Simulation summary

We ran HSE on the Al_Zn-H_i associate in sphalerite (ZnS) and found that its (0/+2) charge transition level above the VBM is 1.37 eV and its (0/+2) charge transition level below the CBM is 2.01 eV.
We ran r²SCAN on a (0001) slab of hexagonal Y5Sn3 [P63/mcm] (top layer Y3Sn3, then 2 Y) and found that its work function is 4.01 eV.
When monoclinic Ta2PdTe6 [C2/m] is calculated with r2SCAN+rVV10, the formation enthalpy is -0.39 eV atom⁻¹.
We ran HSE on a (001) slab of triclinic C8H16CoO12 [P-1] (top layer H, then H and O, from the bulk band edges) and found that its VBM depth below vacuum is 5.09 eV.